{"formula": "orthorhombic CaGeO3 perovskite", "xc": "HSE06", "theoretical minimum direct band gap [eV]": 3.96}